Computed values

We ran r2SCAN on Al2TeS2 (I41md) and found that its magnetic moment is 0.00 μ_B/atom.

We ran r²SCAN+U+rVV10 on ScV2O6 (Cm) (remark: the magnetic order is undecided) and found that its site magnetic moment (max.) is 0.69 μB, its magnetization is 0.10 T and its magnetic energy difference ΔE = E_other − EFM (lowest-energy other order) is 0.0 meV per magnetic atom.

When Li₂B₂Se₅ (C2/c, no. 15) is calculated with derived from the Wannier-Mott model (on r²SCAN's masses and permittivity) and from G0W0 from r²SCAN, the ratio of the binding energy Eb of the lowest singlet exciton to the smallest direct G0W0 quasiparticle gap is 4.7 %.

When clinopyroxene MgGeO₃ (22-1) (C2/c, no. 15) is calculated with r2SCAN, the γ_surf is 1.17 J m⁻².

When C₃H₆ON₂ (I4₁/a, no. 88) is calculated with HSE06, the theoretical electronic band gap is 6.56 eV.

We ran r²SCAN+rVV10 on pyrite-type PbO₂ and found that its magnetic moment is 0.00 μ_B/atom.

When V₂Mo₂C₃ (101) (C2/m, no. 12) is calculated with r2SCAN, the γ_surf is 2.02 J m⁻².

We ran r²SCAN+DMFT at 600 K on In2Ir2O7 (Fd-3m) and found that its DMFT magnetic-ion character of the band-edge states (lesser of the two edge values, 0 if there is no gap or a broad band defines it) is 0.00 %.